gaseous Ir(MeCp)(C4H6)⁺ (doublet, cation of: (butadiene)(methylcyclopentadienyl)iridium) was studied in ωB97X-D3(BJ), where its minimum center–ligand bond length r(Ir–C) equals 2.149 angstrom, its longest Ir(center)–C(ligand) distance equals 2.220 angstrom and its C4H6-Ir-MeCp angle equals 163 degrees.
gaseous IrCl(CO)3 was studied in PBE0-D3(BJ), where its minimum Ir–C distance between the central atom and the ligands equals 1.850 angstrom, its max. Ir-C bond length in the coordination sphere of the central Ir equals 1.928 angstrom, its r(Ir–Cl) between the central atom and the ligand equals 2.315 angstrom, its IAO partial charge of the central Ir atom equals 0.42 e and its central-atom Ir net charge from Bader charge analysis equals 0.68 e.
gaseous IrCp(CO)(thf) (thf: tetrahydrofuran) was studied in PBE0-D3(BJ), where its minimum Ir-C distance from the central atom to a ligand equals 1.806 angstrom, its longest Ir–C coordination distance at the Ir center equals 2.303 angstrom, its R(Ir-O), central atom-ligand equals 2.136 angstrom, its IAO partial charge of the central Ir atom equals 0.56 e and its central-atom Ir charge from Bader charge analysis equals 0.51 e.
gaseous Ir(C2H4)(CO)⁻ (singlet, anion of: carbonyl(ethylene)iridium) was studied in ωB97X-D3(BJ), where its minimum center–ligand bond length r(Ir–C) equals 1.817 angstrom, its longest Ir(center)–C(ligand) distance equals 2.139 angstrom and its C-Ir-C2H4 angle equals 134 degrees.
Within PBE0-D3(BJ), gaseous Ir(MeCp)(chd) (chd: 1,3-cyclohexadiene) is found to have a minimum Ir–C distance between the central atom and the ligands of 2.104 angstrom, a max. Ir-C bond length in the coordination sphere of the central Ir of 2.251 angstrom, an IAO partial charge of the central Ir atom of 0.76 e and a central-atom Ir net charge from Bader charge analysis of 0.54 e.
gaseous Ir(C2H4)2Cp was studied in PBE0-D3(BJ), where its minimum Ir–C distance between the central atom and the ligands equals 2.103 angstrom, its max. Ir-C bond length in the coordination sphere of the central Ir equals 2.258 angstrom, its IAO partial charge of the central Ir atom equals 0.87 e and its central-atom Ir net charge from Bader charge analysis equals 0.60 e.
Within ωB97X-D3(BJ), gaseous Ir(EtCp)⁺ (doublet, cation of: (ethylcyclopentadienyl)iridium) is found to have a minimum center–ligand bond length r(Ir–C) of 2.105 angstrom and a longest Ir(center)–C(ligand) distance of 2.186 angstrom.
Within PBE0-D3(BJ), gaseous Ir(dmp)3 (dmp: 3-dimethylaminopropyl) is found to have a minimum Ir-C distance from the central atom to a ligand of 2.042 angstrom, a longest Ir–C coordination distance at the Ir center of 2.046 angstrom, a minimum Ir-N distance from the central atom to a ligand of 2.390 angstrom, a longest Ir–N coordination distance at the Ir center of 2.416 angstrom, an IAO partial charge of the central Ir atom of 0.62 e and a central-atom Ir charge from Bader charge analysis of 0.67 e.
Within ωB97X-D3(BJ), gaseous IrMe(CO)2⁻ (doublet, anion of: dicarbonyl(methyl)iridium) is found to have a minimum center–ligand bond length r(Ir–C) of 1.824 angstrom, a longest Ir(center)–C(ligand) distance of 2.148 angstrom, a smallest C–Ir–C valence angle of 98 ° and a widest angle at iridium between two Ir–C bonds of 161 °.
gaseous IrCp(NH3)⁻ (doublet, rearranged, anion of: ammine(cyclopentadienyl)iridium) was studied in ωB97X-D3(BJ), where its distance between the closest pair of iridium and carbon atoms equals 2.177 angstrom and its distance between the iridium and nitrogen atoms equals 2.114 angstrom.
Within r2SCAN+rVV10, Ir(111) under a methylated silica monolayer that faces it with 4 methyl groups per Si8O12 cell (a model of a low-k dielectric) (remark: an idealized interface) is found to have an Ir-C distance of closest approach of 3.42 angstrom, an Ir-H distance of closest approach of 2.69 angstrom, an Ir-O distance of closest approach of 5.14 angstrom, an Ir-Si distance of closest approach of 5.10 angstrom, a work function including the monolayer's own dipole of 4.98 eV and a Bader charge of the monolayer per cell of -0.02 e.
gaseous Ir(C5Me5)(cod) (name: (1,5-cyclooctadiene)(pentamethylcyclopentadienyl)iridium) was studied in ωB97X-D3(BJ), where its minimum center–ligand bond length r(Ir–C) equals 2.089 angstrom, its longest Ir(center)–C(ligand) distance equals 2.266 angstrom and its C5Me5-Ir-cod angle equals 179 degrees.
gaseous Ir(MeCp)(CO)2⁺ (doublet, cation of: dicarbonyl(methylcyclopentadienyl)iridium) was studied in ωB97X-D3(BJ), where its minimum center–ligand bond length r(Ir–C) equals 1.930 angstrom, its longest Ir(center)–C(ligand) distance equals 2.266 angstrom, its bond angle ∠(C–Ir–C) equals 94 ° and its C-Ir-MeCp angle equals 131 degrees.
gaseous IrCp(CO)(PH3) (name: carbonyl(cyclopentadienyl)(phosphine)iridium) was studied in ωB97X-D3(BJ), where its minimum center–ligand bond length r(Ir–C) equals 1.838 angstrom, its longest Ir(center)–C(ligand) distance equals 2.298 angstrom, its distance between the iridium and phosphorus atoms equals 2.204 angstrom, its C–Ir–Cg angle (Cg = Cp ring centroid) equals 139 °, its θ_C-Ir-P equals 87 ° and its ∠Cp–Ir–P equals 134 °.
gaseous IrCp(CO)(PH3)⁺ (doublet, cation of: carbonyl(cyclopentadienyl)(phosphine)iridium) was studied in ωB97X-D3(BJ), where its minimum center–ligand bond length r(Ir–C) equals 1.906 angstrom, its longest Ir(center)–C(ligand) distance equals 2.252 angstrom, its distance between the iridium and phosphorus atoms equals 2.285 angstrom, its C–Ir–Cg angle (Cg = Cp ring centroid) equals 132 °, its θ_C-Ir-P equals 94 ° and its ∠Cp–Ir–P equals 130 °.
gaseous Ir(C5Me5)(CO)⁻ (doublet, anion of: carbonyl(pentamethylcyclopentadienyl)iridium) was studied in ωB97X-D3(BJ), where its minimum center–ligand bond length r(Ir–C) equals 1.804 angstrom, its longest Ir(center)–C(ligand) distance equals 2.307 angstrom and its C-Ir-C5Me5 angle equals 154 degrees.